amorphous mixed oxide of indium, gallium and zinc in the atomic proportions 1:4:1, O atom (bonded to 2 In and 1 Ga; 3.12 Å from the defect) at an O vacancy (charge +2; the missing O was bonded to 2 Ga and 2 Zn; nearest metals Ga at 2.0 Å, Zn at 2.4 Å, Ga at 2.8 Å, Zn at 2.9 Å and Zn at 3.3 Å) by HSE06 on r2SCAN geometries (remark: such values missed their lab check; a learned potential made the glass) → ¹⁷O NMR quadrupolar coupling parameter C_Q 6.03 MHz
single Sb adatom at an A step (with a square microfacet) of Co(0001) by transition-state theory on RPBE (remark: the same calculation in r2SCAN+rVV10 missed its lab check on barriers; only a scale, as the barrier is under 3 kT) → adatom jump rate per path on the terrace at 25 °C 1e+11 s⁻¹, adatom jump rate per path on the terrace at 100 °C 1.7e+11 s⁻¹, adatom jump rate per path on the terrace at 250 °C 3e+11 s⁻¹, adatom jump rate per path on the terrace at 400 °C 4.1e+11 s⁻¹
bare (010) surface of β-Ga₂O₃ in a reconstructed form, recoil ejection of Ga from the surface, kick 25° from the outward normal at a random open azimuth to the Ga atom with 4 Ga-O bonds to the surface, 0.29 Å below the highest atom, 1.37 nm² cell at 0 K by r²SCAN (remark: not checked against measurements) → E_removal (neutral Ga to infinite separation, unrelaxed) 11.19 eV
amorphous indium-zinc oxide (1:5 In:Zn), Zn atom (bonded to 3 O at 1.89 to 1.92 Å), defect-free, melt-quenched sample 3 by r²SCAN (remark: such values missed their lab check; a learned potential made the glass) → QCC C_Q for Zn-67 53.2 MHz, quadrupole asymmetry parameter η 0.07
a single Mg adatom at a close-packed step of Al(100) by transition-state theory on RPBE with r2SCAN+rVV10's prefactor (remark: the same calculation in r2SCAN+rVV10 missed its lab check on barriers) → single-path hop rate of a step-attached adatom along the step foot at 25 °C 3.2e+09 s⁻¹, single-path hop rate of a step-attached adatom along the step foot at 100 °C 1.4e+10 s⁻¹, single-path hop rate of a step-attached adatom along the step foot at 250 °C 7.2e+10 s⁻¹, single-path hop rate of a step-attached adatom along the step foot at 400 °C 1.8e+11 s⁻¹
Ni₂Si (dinickel silicide) (#62), Ta diffusion by exchange with a vacancy, at a Ni lattice site with a paired Ni vacancy, cell axes ordered b < a < c by r²SCAN → net atomic charge of Ta from Bader analysis, lowest-energy state 1.26 e, magnetic moment of Ta in the lowest-energy state 0 μB, ΔV_rel (ground state) 4.8 Å³, d_min(Ta-Si) in the lowest-energy configuration 2.54 angstrom, d_min(Ta-Ni) in the lowest-energy configuration 2.60 angstrom
hydroxyl-covered MgO(111) with a starting bridging OH coverage of 13.1 nm⁻², after ligand exchange of 1.1 OH per nm² for F, reaction OH(surface) + HF(g) → F(surface) + H2O(g), surface area of 0.92 nm² per cell by RPBE//r2SCAN+rVV10 (remark: not checked against measurements) → mean ΔE_rxn from zero up to this coverage -1.04 eV
amorphous mixed oxide of indium, gallium and zinc in the atomic proportions 3:1:1, O atom (neighbours Ga at 1.90 Å (which has 4 O), Zn at 2.01 Å (4 O), In at 2.17 Å (5 O), In at 2.28 Å (6 O)), defect-free, melt-quenched sample 6 by LAK ΔSCF on r2SCAN geometries (remark: not checked against measurements; a learned potential made the glass) → O 1s core-level shift (CLS) from the mean O binding energy in the pristine film 0.45 eV
vacuum-separated Hf₀.₅Zr₀.₅O₂ (001) slab containing 6 cation planes and constructed from the non-centrosymmetric orthorhombic structure (space group Pca2_1), 2 Cl in place of one O at a substitution density of 1 per 26 Å² on each surface, polar axis [001], Hf and Zr occupying alternate planes, face polarity assigned from the original cut by r2SCAN+rVV10 (remark: not checked against measurements; the film left that phase as it relaxed, and what it became depends on the search; rough, as the bare film leaves this phase) → formation energy of the Cl-substituted slab from the clean slab and HCl with loss of H₂O, per O replaced by 2 Cl (negative if favourable) -0.953 eV
AlN (aluminum nitride), Zn_{Al}–Zr_{Al} complex, charge +1, spin 1/2, about Cs symmetry, nucleus: N with 4 Al at 1.89 to 1.90 Å, 2.92 Å from the atom with the most spin by HSE06 → isotropic part of the nitrogen-14 hyperfine tensor 2.63 MHz, ¹⁴N dipolar HFCC A_dip (A∥ = A_iso + 2A_dip) 2.63 MHz, ¹⁴N nuclear quadrupole coupling constant 0.31 MHz, η 0.04, N↑ − N↓ in the atom's Voronoi cell 0.046 electrons, s contribution to the site's PAW-sphere spin magnetisation 0.002 electrons
4H-silicon carbide, Ruᵢ, 4H polytype, charge +1, spin 1/2, about Cs symmetry, nucleus: Si with 4 C at 1.78 to 2.02 Å and 1 Ru at 2.14 Å, 2.14 Å from the atom with the most spin by PBEsol on HSE06 geometries → N↑ − N↓ in the atom's Voronoi cell 0.039 electrons
the reaction SiH3N(CH3)2* → N(CH3)2* + SiH3* on Si-terminated tetragonal MoSi2(112) precovered with 5.6 I per nm², 1.24 nm² cell by harmonic transition-state theory on RPBE//rev-vdW-DF2 (remark: the surface itself rearranges; the layer rearranges into a higher form than its reference, and a lower one may exist; the search may have missed a lower arrangement of the layer; may be too fast, as any rise to the separated fragments isn't counted; the reactant is unbound in this method, so this means little) → log10 k_fwd (s⁻¹) at 200 °C -1.5, log10 k_fwd (s⁻¹) at 300 °C 1.0, log10 k_fwd (s⁻¹) at 400 °C 2.8
alpha-Al2O3 (R-3c), C on O's site, net spin 2 μB at charge 0 and 1 μB at charge -1 by HSE06 → charge-state transition level (−1/0) referenced to the VBM 3.74 eV, charge-state transition level (−1/0) under the CBM 4.37 eV
amorphous indium-gallium oxide (1:5 In:Ga), O atom (neighbours Ga at 1.85 Å (which has 4 O), Ga at 1.90 Å (5 O), In at 2.10 Å (6 O); 2.37 Å from the defect) at an O vacancy (charge +2; the missing O was bonded to 1 In and 2 Ga; nearest metals In at 2.3 Å, Ga at 2.5 Å, Ga at 2.9 Å, Ga at 3.1 Å and Ga at 3.3 Å) by LAK with a full core hole on r2SCAN geometries (remark: such values missed their lab check; a learned potential made the glass; includes a lasting rearrangement of the glass) → change in oxygen K-edge X-ray absorption onset energy from that of the same atom without the defect -0.94 eV, E_centroid(with defect) − E_centroid(without defect) for the same atom's O K-edge absorption 0.24 eV
I-covered (7.7 per nm²) rearranged C54-TiSi₂(001), starting from the bare surface, surface area of 1.57 nm² per cell by r2SCAN+rVV10 (remark: a rebuilt layer, which a real surface needn't reach) → mean net atomic charge (Bader) of added I with 1 Ti neighbors -0.45 e, mean I-Ti bond length for added I bonded to 1 Ti 2.703 angstrom
Si vacancy near the SiO₂/Si₀.₅Ge₀.₅(001) interface (Si₀.₅Ge₀.₅ strained to Si), site with 1 Ge, 2 O and 1 Si neighbors in amorphous SiO₂, 0.6 Å away from interface 1 by HSE06 (remark: one site in one model; its rebonding leaves an atom further out short of a bond; not converged with the cell's size; this method missed its lab check) → vertical transition level relative to the valence band maximum of Si₀.₅Ge₀.₅, q = -2 → -1 0.25 eV, E_rel (q: -2 → -1, after the vertical transition) 0.38 eV, configuration coordinate displacement ΔQ for the -1/-2 transition 3.7 amu^½ Å
SiH₃CH₃ adsorbate on the silicon-terminated (101̄2) face of NbSi₂ already covered by 13.7 additional silicon atoms per square nanometer, in-plane cell area 1.53 nm² by RPBE//rev-vdW-DF2 (remark: the same calculation in rev-vdW-DF2 missed its lab check on clean surfaces; the layer has a lower arrangement that the search missed; it binds differently on the clean surface) → adsorption energy relative to that on the clean surface (positive = destabilized) 0.33 eV
bare monoclinic HfO2(-111), surface O atom (bonded to H and 2 Hf; 0.1 Å above the adsorbate-free surface's top heavy atom) beside reacted tBuOH (split into C4H9O (on Hf) and H (on O)), coverage 0.76 per nm² by r2SCAN ΔSCF on r2SCAN+rVV10 geometries (remark: its lab check passed, but had no case like this; other products may be lower) → O 1s binding energy (referenced to the vacuum level of the adsorbate-free surface, calibrated to one measured line) 537.05 eV, oxygen 1s core-electron binding energy shift (ΔCEBE) from the same level in the substrate 1.57 eV, initial-state component of the O 1s binding energy shift with respect to the substrate line 0.46 eV, final-state relaxation term in BE(O 1s) − BE(substrate O 1s) 1.11 eV
β-Si₃N₄(101̄0) (4.5 NH₂ nm⁻², 4.5 NH nm⁻²) covered with 6.0 nm⁻² of adsorbed HCl, surface area of 1.32 nm² per cell by r2SCAN+rVV10 → highest occupied energy level in the top half of the slab with respect to vacuum -5.57 eV, LUMO level of the upper half of the slab relative to vacuum -1.00 eV
bilayer of ZrSSe (S-Zr-Se from the bottom) on ZrSSe (Se-Zr-S from the bottom) midway between AcB CaB and AcB AbC stacking, stacking listed bottom to top, anions in uppercase by HSE06-D3(BJ) on r2SCAN+rVV10 geometries (remark: not checked against measurements; sensitive to the layer spacing, which this method didn't relax) → energy relative to AcB CaB stacking 19.05 meV per unit cell
amorphous mixed oxide of indium, gallium and zinc in the atomic proportions 2:3:1, Ga atom (bonded to 4 O at 1.81 to 1.89 Å), defect-free, melt-quenched sample 6 by r²SCAN (remark: such values missed their lab check; a learned potential made the glass) → nuclear quadrupole coupling constant C_Q of ⁷¹Ga -22.1 MHz, quadrupole asymmetry parameter η 0.12
amorphous Al₂O₃ on an amorphous InGaZnO₄ substrate, Ga atom (bonded to 3 O at 1.77 to 1.86 Å and 1 N at 2.10 Å; bonded to the added N; 4.2 Å into the amorphous InGaZnO4 from the interface) at an O vacancy with added N (charge +5; 3.5 Å into the amorphous InGaZnO4 from the interface) in a stack by PBEsol ΔSCF on HSE06 geometries (remark: atoms' shifts narrowly missed their lab check; one small model of the interface; includes a wider rearrangement of the stack; an unsure alignment; atoms move off their sites; the defect has rebonded away from its first site; a final state kept from drawing electrons into an empty level) → Ga 2p core-level shift relative to the same atom in the defect-free structure 0.94 eV, ΔE_B^initial(Ga 2p) vs. the same atom without the defect 1.09 eV, ΔE_B^final(Ga 2p), screening term only, vs. the same atom without the defect -0.15 eV
reaction Si2H6* → 2 SiH3* on Si-terminated PtSi(011) (axes b < a < c) precovered with 5.1 F per nm², in-plane cell area 1.58 nm² by RPBE//rev-vdW-DF2 (remark: not checked against measurements; it may split as it lands) → reaction energy for separately adsorbed reactants and products -0.11 eV
O dangling bond with a single Si back neighbor near the interface of an amorphous SiO₂ film on monolayer MoS₂, 1.1 Å into the amorphous SiO2 from interface 2, total charge 0, reaction: O-H + H′2 → O-H′ + HH′ by HSE06+D3(BJ) (remark: one path at one site in one model; this method missed its lab check) → barrier for the forward reaction 3.03 eV, reverse barrier 3.01 eV, E_FS − E_IS 0.01 eV
fluorinated anatase TiO₂(001) (F_term = 4.7 nm⁻²), etch step HCl(g) → Cl (on 1 Ti) + H (on 1 O), with the surface's Ti-F formed (HCl splitting its H-Cl bond, starting over Ti and O), surface area of 1.28 nm² per cell by transition-state theory on HSE06-D3(BJ)//r2SCAN+rVV10 (remark: not checked against measurements) → log10 of the gas-surface reaction rate per open site in s⁻¹ at 1 Torr and 25 °C, gas phase as the initial state 3.0, log10 of the gas-surface reaction rate per open site in s⁻¹ at 1 Torr and 250 °C, gas phase as the initial state 3.0, log10 of the gas-surface reaction rate per open site in s⁻¹ at 1 Torr and 600 °C, gas phase as the initial state 3.2, log10 of the rate constant (s⁻¹) from the adsorbed state at 25 °C 10.4
gas-phase dissociative electron attachment e⁻ + GaH₂(hmds) → GaH₂ + hmds⁻, hmds: bis(trimethylsilyl)amido by B2GP-PLYP-D3(BJ)//ωB97X-D3(BJ) (remark: not checked against measurements) → thermodynamic threshold energy at 0 K 1.66 eV
interstitial O at the Σ9 (221)[1-10] symmetric tilt grain boundary in diamond-cubic Si, charge 0, one solute atom per 1.33 nm² by r²SCAN (remark: not checked against measurements) → E_seg,min (from a bulk Si interstitial site, negative if bound) -0.51 eV
InGaZnO4 (R3m) with La on 6.25% of the Ga sites (7.7×10²⁰ cm⁻³), crystal with Ga and Zn in separate layers, periodic array of neutral dopants, at the undoped r2SCAN lattice, no spin-orbit coupling by r²SCAN (remark: not checked against measurements) → ΔE_V on doping (host-core aligned) 0.018 eV, unfolded spectral weight of the valence band maximum 96 %, lanthanum character of the valence band edge 0.1 %, CBM shift upon doping, with host-core alignment 0.098 eV, unfolded spectral weight of the conduction band minimum 93 %, lanthanum character of the conduction band edge 0.5 %
a Ga vacancy near the interface of pseudomorphic Al0.25Ga0.75N on GaN(0001), 3.6 Å into the GaN from interface 1, the Ga face, (0001), of GaN against Al0.25Ga0.75N, at a site bonded to 4 N by HSE06 (remark: one site in one model; this method missed its lab check) → vertical transition level relative to the valence band maximum of GaN, q = -1 → -2 2.41 eV, E_rel (q: -1 → -2, after the vertical transition) 0.60 eV, vertical transition level relative to the valence band maximum of GaN, q = -2 → -1 1.28 eV, E_rel (q: -2 → -1, after the vertical transition) 0.54 eV, configuration coordinate displacement ΔQ for the -1/-2 transition 1.8 amu^½ Å
NbC (niobium monocarbide) (#225), Hf impurity, rich limits from the elemental reference phases or the onset of spontaneous vacancy formation, neglecting secondary compound phases by r²SCAN (remark: this method missed its lab check; this route is in doubt) → Q (V_Nb mechanism, equilibrium, Nb-rich, from the most stable site) 8.31 eV, equilibrium E_a for Nb-vacancy-assisted diffusion from the ground-state site, C-rich 8.25 eV
amorphous In-Ga-Zn oxide (In:Ga:Zn = 1:1:4), O atom (neighbours Zn at 1.93 Å (which has 3 O), Zn at 1.96 Å (4 O), Zn at 1.97 Å (4 O), Zn at 2.13 Å (5 O); 2.8 Å from the defect) at an O vacancy holding two H (charge 0; as two H on metals; the missing O was bonded to 1 In, 1 Ga and 2 Zn; nearest metals Ga at 1.8 Å, Zn at 2.1 Å, In at 2.4 Å, Zn at 2.6 Å and Ga at 3.3 Å) by r2SCAN ΔSCF (remark: not checked against measurements; a learned potential made the glass) → O 1s core-level shift (CLS) from the mean O binding energy in the pristine film -0.01 eV
surface reaction CoH(PF₃)_ads → CoH_ads + PF₃_ads at the Co/Si-terminated (110) surface of CoSi₂ by r2SCAN+rVV10//rev-vdW-DF2 (remark: this method puts whole depositions too far uphill) → reaction energy for separately adsorbed reactants and products -0.71 eV